Computed values

According to r2SCAN-D4/SMD//B3LYP-D4, Si–Si bond scission by OH⁻ in water for the silicon model cluster Si(OH)3–SiH2F (microsolvated by 3 extra waters, 1 mol/L etchant, associative route) (remark: this method missed its lab check) has a Gibbs free energy of the reactant complex relative to the separated reactants at 25 °C of -26.3 kJ mol⁻¹, a Gibbs free energy of the first transition state (Si-O bond formation and H transfer) relative to the separated reactants at 25 °C of 21.2 kJ mol⁻¹, a Gibbs free energy of the first intermediate (adduct) relative to the separated reactants at 25 °C of 2.2 kJ mol⁻¹, a free energy of the second transition state (Si–Si bond breaking) with respect to the isolated reactants at 25 °C of 26.1 kJ mol⁻¹, a Gibbs free energy change at 25 °C from the separated reactants to the second intermediate, with the bond broken and a new group bonded to the central atom of -27.6 kJ mol⁻¹ and a relative Gibbs energy of the third transition state (hydrogen transfer, 25 °C, separated reactants = 0) of -32.5 kJ mol⁻¹.